We ran GFN1-xTB (tight binding) on B2NP [Pmn21] and found that its hole mass (harmonic mean over directions) is 0.407 m_e, its shear modulus (Hill average) is 187.8 GPa, its Young's modulus (Hill average) is 442.8 GPa, its Poisson's ratio (Hill average) is 0.179 and its Vickers hardness (empirical estimate) is 28.36 GPa.